First-principles data

We ran r²SCAN+rVV10 on a surface N atom (bonded to H and Si, and to Si of the adsorbate; donating an H bond to N; level with the adsorbate-free surface's top heavy atom) beside the adsorbed product of the step N-H* + SiMe3Cl → N-SiMe2Cl* + CH4 on β-Si3N4(0001) surface with 6.0 NH2 and 6.0 NH groups per nm² (adsorbate coverage of 0.67 per nm²) (remark: the product may have lower forms) and found that its d_N-H is 1.03 Å, its d_N-Si is 1.72 Å, its nitrogen–silicon bond distance to the adsorbate is 1.70 Å and its hydrogen-bond distance from the donated H to the N acceptor is 1.83 Å.